Simulation summary

WMoSe4 in P-3m1, Bi substituting for Se (site 2 of 4), 12.5% Bi / MS2 (remark: doubtful) / net spin moment of the cell 0.131 μB / largest spin moment on one atom 0.098 μB
In₄TeSeS₂ in P3m1, Bi replacing Te (Bi(Te)), 1 of 4 replaced / DFT (LDA) (remark: doubtful: the moment doesn't fit the electron count, so bands are partly filled on this k-mesh) / net spin moment of the cell 0.667 μB / largest spin moment on one atom 0.334 μB
szomolnokite (H₂FeSO₅) in C2/c, neutral H self-interstitial (Hᵢ), supercell size: 36 atoms / AM05 (remark: not the ground state) / net spin moment of the cell 15 μB / largest spin moment on one atom 3.425 μB
TiSi₃C₄ in R3m, neutral H in an interstitial position (Hᵢ), supercell size: 32 atoms / DFT-PBEsol (remark: doubtful: the moment doesn't fit the electron count, so bands are partly filled on this k-mesh) / net spin moment of the cell 0.868 μB / largest spin moment on one atom 0.123 μB